{"formula": "bare GaN(10-10)", "case": "surface Ga atom (bonded to 4 N, and to Ga of the adsorbate; 1.1 Å below the adsorbate-free surface's top heavy atom) beside reacted GaMe3 (split into CH3Ga (on Ga and N) and 2 × CH3 (on Ga)), coverage 1.01 per nm²", "xc": "PBEsol ΔSCF on r²SCAN+rVV10 geometries", "remark": "its lab check passed, but had no case like this; its calibration, in a metal, may not carry over; other products may be lower", "Ga 2p3/2 BE (vs. E_vac of the adsorbate-free surface, one-point calibration to experiment) [eV]": 1121.62}
{"formula": "gas-phase ligand-exchange reaction WHCl5 + BH3 → WH2Cl4 + BH2Cl", "xc": "PW6B95-D3(BJ)//ωB97X-D3(BJ)", "remark": "not checked against measurements", "H(products) − H(reactants) at 298 K [kJ/mol]": -63.6}
{"formula": "rocksalt MgO", "case": "technetium dopant on a magnesium site (Tc_Mg), net spin 1 μB at charge 0 and 0 μB at charge -1", "xc": "r²SCAN", "remark": "the carrier changes its orbital on the way; such barriers missed their lab check, and real ones can be far lower", "Eb,n (classical, CC diagram, q = 0 before capture) [eV]": 0.00, "electron capture barrier from Marcus theory (initial charge state 0) [eV]": 0.00, "ΔEb for h⁺ capture (Marcus), initial charge state -1 [eV]": 2.40}
{"formula": "gaseous TiO", "case": "name: titanium monoxide", "xc": "CCSD(T)//ωB97X-D3(BJ)", "adiabatic electron affinity EA_ad [eV]": 1.32}
{"formula": "reaction Ni(EtCp)2* → Ni(cyclo[C(CHCH3)CHCHCHCH])(EtCp)* + H* on Al/Ni-terminated NiAl(110) precovered with 1.8 CH3CH(CH2)CH3 per nm²", "case": "1.64 nm² cell", "xc": "harmonic transition-state theory on r²SCAN+rVV10//rev-vdW-DF2", "remark": "the same calculation in rev-vdW-DF2 missed its lab check on clean surfaces' barriers; may be too fast, as any rise to the separated fragments isn't counted", "log10 of the rate constant of the forward reaction in s⁻¹ at 200 °C": 5.8, "log10 of the rate constant of the forward reaction in s⁻¹ at 300 °C": 7.1, "log10 of the rate constant of the forward reaction in s⁻¹ at 400 °C": 8.0}
{"formula": "gas-phase ligand exchange TiHCpCl2 + BH3 → TiH2CpCl + BH2Cl", "xc": "collision-limit rate theory on PW6B95-D3(BJ)//ωB97X-D3(BJ)", "remark": "not checked against measurements; no saddle was found, and the real rate may be far lower; the pair may be trapped as a complex", "upper bound on log10(k∞/cm³ molecule⁻¹ s⁻¹) at 100 °C": -21.3, "upper bound on log10(k∞/cm³ molecule⁻¹ s⁻¹) at 200 °C": -18.5, "upper bound on log10(k∞/cm³ molecule⁻¹ s⁻¹) at 300 °C": -16.7, "upper bound on log10(k∞/cm³ molecule⁻¹ s⁻¹) at 400 °C": -15.4}
{"formula": "a free-standing (100) film of 8 cation layers cut from polar orthorhombic (Pmn21) HfO2", "case": "indexed on a 3.4 × 5.1 × 3.8 Å cell, with 2 H2O taken up on each face per 39 Å² cell", "xc": "r²SCAN+rVV10", "remark": "not checked against measurements; sensitive to the arrangement of H", "magnitude of the vacuum-level step across the film [eV]": 0.01, "ionisation energy minus that of the adsorbate-free film (taken from the bulk valence band edge, mean of both sides) [eV]": 1.17}
{"formula": "H–I bond scission in adsorbed HI to give adatoms on chlorine-precovered Ir(111) (7.8 Cl atoms/nm²)", "case": "1.03 nm² cell", "xc": "optB88-vdW//rev-vdW-DF2", "remark": "the same calculation in rev-vdW-DF2 missed its lab check on clean surfaces' barriers; the search may have missed a lower arrangement of the layer; any barrier to entering the layer is left out", "transition-state energy relative to the gas-phase reactant [eV]": -0.19}
{"formula": "AlN(0001), with three F for every four top Al atoms", "case": "etch step *AlF + HF(g) → *AlF-F + H (on 1 N) (HF splitting its H-F bond), at a site with one Al that starts bonded to F at 1.67, N at 1.91, N at 1.93 and N at 1.93 Å, 1.00 nm² cell", "xc": "HSE06-D3(BJ)//r²SCAN+rVV10", "remark": "not checked against measurements; the polar slab has an unscreened field", "energy change on adsorption of the intact reactant (negative if bound) [eV]": -1.39, "reaction energy from separated reactants to product [eV]": -0.91}
{"formula": "orthorhombic Si2N2O", "sg": "Cmc21", "case": "scandium dopant on a silicon site (Sc_Si), charge +1, spin 1, about C1 symmetry, nucleus: Si with 1 O at 1.61 Å and 3 N at 1.71 to 1.75 Å, 1.75 Å from the atom with the most spin", "xc": "HSE", "remark": "the isotropic part lacks core polarization", "isotropic ²⁹Si hyperfine parameter A_iso [MHz]": 14.1, "silicon-29 dipolar hyperfine coupling constant (A∥ − A_iso)/2 [MHz]": -0.19}
{"formula": "clean (110) surface of copper", "case": "surface Cu atom (bonded to H and 7 Cu; level with the adsorbate-free surface's top heavy atom; one of 2 alike) beside the adsorbed product of the step H2 → H* + H* (H2 dissociates at a bond to H), coverage 0.93 per nm²", "xc": "r²SCAN+rVV10", "remark": "the product may have lower forms", "Cu–H bond length [Å]": 1.61, "min. Cu-Cu bond distance [Å]": 2.47, "longest Cu–Cu bond length [Å]": 2.55}
{"formula": "zincblende ZnSe", "sg": "F-43m", "case": "germanium dopant on a zinc site (Ge_Zn), net spin 1 μB at charge +1 and 0 μB at charge 0", "xc": "HSE", "remark": "such energies were too low in their lab check", "vertical emission energy for radiative capture of an electron by the defect in charge state +1 [eV]": 0.67, "vertical absorption energy for exciting an electron from the defect at charge 0 to the conduction band [eV]": 1.53, "vertical optical emission energy, defect to valence band, charge 0 before capture [eV]": 0.89, "vertical optical ionization energy, hole to the valence band, initial charge state +1 [eV]": 1.76}